With PBEsol on HSE06 geometries, we obtain for a Co_Ti center in rutile titanium dioxide (charge -1, spin 2, about D2h symmetry) (remark: the ground state is unsure) a total cobalt spin population of 2.85 electrons, a total oxygen spin population of 1.00 electrons and a total titanium spin population of 0.15 electrons.